| Crystal | Symmetry | System | Functional | Remark | Result |
|---|---|---|---|---|---|
| gas-phase formation of RuH₂(CO)₃ and SiH₃Cl from RuHCl(CO)₃ and SiH₄ via ligand exchange | - | - | transition-state theory with Eckart tunneling on r2SCAN-D4//ωB97X-D3(BJ) | not checked against measurements; overstated, as the saddle lies below the reactants | log10 of the high-pressure-limit rate constant (cm³ molecule⁻¹ s⁻¹) at 100 °C -15.2; log10 of the high-pressure-limit rate constant (cm³ molecule⁻¹ s⁻¹) at 200 °C -15.0; log10 of the high-pressure-limit rate constant (cm³ molecule⁻¹ s⁻¹) at 300 °C -14.7; log10 of the high-pressure-limit rate constant (cm³ molecule⁻¹ s⁻¹) at 400 °C -14.6 |
| W | Pm-3n | He trapped at a vacancy, the lowest of the inequivalent W sites, vacancies in equilibrium, under 1 bar of He, if no compound forms | PBEsol on rescaled r2SCAN geometries | not checked against measurements | base-10 logarithm of the solid solubility of helium at 100 °C in atoms per matrix atom -80.6; base-10 logarithm of the solid solubility of helium at 400 °C in atoms per matrix atom -47.4; base-10 logarithm of the solid solubility of helium at 800 °C in atoms per matrix atom -32.0 |
| gas-phase dissociative electron attachment e⁻ + Hf(OMe)4(thf) → Hf(OMe)3(thf)⁻ (as loosely held pieces) + OCH3 | - | thf: tetrahydrofuran | B2GP-PLYP-D3(BJ)//ωB97X-D3(BJ) | not checked against measurements | reaction threshold energy from thermochemistry at 0 K 5.12 eV |
| F-terminated m-HfO₂(-111) (18.3 F nm⁻²) | - | surface F atom (bonded to 3 Hf; 3.5 Å below the adsorbate-free surface's top heavy atom; one of 2 alike) beside intact adsorbed AlEt3, coverage 0.76 per nm² | r2SCAN ΔSCF on r2SCAN+rVV10 geometries | its lab check passed, but had no case like this; the surface is metastable, as it has a lower form; partly dissociated, with a bond stretched by over 18%; a bond of the surface opens | BE(F 1s) relative to E_vac of the surface prior to adsorption (single-line experimental calibration) 692.90 eV |
| amorphous In-Ga-Zn-O (In:Ga:Zn = 1:2:1) | - | O atom (bonded to 1 In, 1 Ga and 2 Zn; 3.60 Å from the defect) at an O vacancy with one H 2.3 Å away (charge -1; as H on metal; the missing O was bonded to 1 In, 2 Ga and 1 Zn; the metals nearest to the vacant site are Ga at 1.6 Å, In at 1.7 Å, Ga at 2.5 Å, Zn at 2.6 Å and In at 3.7 Å) | DFT (r2SCAN) | such values missed their lab check; a learned potential made the glass; metals trap two of the electrons, and in HSE06 such forms are almost never as stable as charge +1 | ¹⁷O quadrupole coupling constant (C_Q) 1.47 MHz; quadrupolar asymmetry parameter ηQ 0.72 |
| amorphous Ga-Zn oxide (Ga:Zn = 5:1) | - | O atom (bonded to 2 Ga and 1 Zn at 1.82 to 2.07 Å), defect-free, quenched sample 8 | HSE06 on r2SCAN geometries | such values missed their lab check; a learned potential made the glass; the sign means little, as η is near 1 | ¹⁷O quadrupole coupling constant (C_Q) 4.51 MHz |
| adlayer of PtCp on Pt(111) | - | 1.69 nm² cell | rev-vdW-DF2 | - | surface work function at 0.6 adsorbates/nm² 4.87 eV; average Bader charge per adsorbate at a coverage of 0.6 nm⁻² 0.42 e; surface work function at 1.2 adsorbates/nm² 4.30 eV; average Bader charge per adsorbate at a coverage of 1.2 nm⁻² 0.33 e; surface work function at 2.4 adsorbates/nm² 3.86 eV; average Bader charge per adsorbate at a coverage of 2.4 nm⁻² 0.11 e |
| elementary step Mo(C₆H₆)(CO)₃* → Mo(CO)₃* + C₆H₆* over Mo(110) in the presence of 9.1 preadsorbed NH species per nm² | - | 1.75 nm² cell | harmonic transition-state theory on rev-vdW-DF2 | this method missed its lab check on clean surfaces' barriers; counts from the reactant's rearranged layer; the top may be too high, as its layer is in a higher form than the reactant's; only an estimate, as no saddle converged; may be too fast, as any rise to the separated fragments isn't counted | log10(sr) at 300 °C, with sr the reactive sticking coefficient without blocking by the layer 0.0 |
| near-interface N_O in an a-Al₂O₃/a-InGaZnO₄ stack | - | 2.7 Å into the amorphous InGaZnO4 from interface 2, at a site bonded to 1 Ga + 2 In + 1 Zn, Fermi level at the VBM of amorphous InGaZnO4, against N2 molecules and O2 molecules | DFT (r2SCAN) | one site in one model; the defect moves or rebonds away from this site; not converged with the cell's size; an unsure charge correction; not checked against measurements | formation energy of the +5 charge state -1.09 eV; formation energy of the +4 charge state -0.60 eV |
| Si2N2O | Cmc21 | F on O's site next to P on Si's site, charge +1, spin 1/2, about C1 symmetry, nucleus: N with 1 P at 1.64 Å and 2 Si at 1.76 to 1.78 Å, 1.64 Å from the atom with the most spin | PBEsol on HSE06 geometries | - | ¹⁴N isotropic hyperfine coupling constant 13.5 MHz; ¹⁴N dipolar HFCC A_dip (A∥ = A_iso + 2A_dip) 7.40 MHz; CQ(¹⁴N) -2.41 MHz; spin-up minus spin-down electron count in the atom's Voronoi cell 0.135 electrons |
| alpha-quartz SiO₂ | P3₂21, No. 154 | N(O)–Fᵢ pair, net spin 1 μB at charge -1 and 0 μB at charge -2 | hybrid DFT (HSE06) | it has rearranged away from the named sites; the pair isn't bound at some charges | mass-weighted structural difference ΔQ = (Σ mi ΔR_i²)^½ between charge states -1 and -2 12.93 amu^½ Å; largest atom displacement on changing charge state, -1/-2 2.23 Å |
| Si(100)-(2×1), with one OH and one H on each dimer, and every OH on the same side of the row | - | C atom (in a molecule with no bond to the surface; bonded to H and 2 N; C-N 1.32 to 1.34 Å) of intact adsorbed 1,2,4-triazole, coverage 0.85 per nm² | PBEsol ΔSCF on r2SCAN+rVV10 geometries | not checked against measurements; the surface is metastable, as it has a lower form | core-level C 1s binding-energy shift (relative to C bonded to H and 2 N in gaseous triazole, 1.32 and 1.34 Å from its heavy neighbours) -1.36 eV |